1. initially clean W(110) with 3.5 Cl atoms added per nm², recoil ejection of Cl from the surface, outermost Cl atom with 3 Cl-W bonds to the surface, 4.479 eV recoil along the outward surface normal, 0.85 nm² cell, 0 K, single trajectory: r²SCAN molecular dynamics net upward shift of the chlorine atom 10.5 fs into the trajectory 0.50 Å, net upward shift of the chlorine atom 23.09 fs into the trajectory 1.04 Å, net upward shift of the chlorine atom 38.09 fs into the trajectory 1.57 Å, net upward shift of the chlorine atom 53.08 fs into the trajectory 2.01 Å, net upward shift of the chlorine atom 74.73 fs into the trajectory 2.54 Å, net upward shift of the chlorine atom 100.21 fs into the trajectory 3.07 Å
2. alpha-cristobalite SiO2 (101) (chlorine coverage: 4.9 atoms/nm²), recoil ejection of Cl from the surface, 5.918 eV Cl recoil perpendicular to and away from the surface, outermost site, 1 Cl–Si surface bond, cell area 1.63 nm², 0 K, one run: r²SCAN molecular dynamics net upward shift of the chlorine atom 9.56 fs into the trajectory 0.52 Å, net upward shift of the chlorine atom 21.3 fs into the trajectory 1.05 Å, net upward shift of the chlorine atom 36.59 fs into the trajectory 1.57 Å, net upward shift of the chlorine atom 54.59 fs into the trajectory 2.01 Å, net upward shift of the chlorine atom 84.59 fs into the trajectory 2.54 Å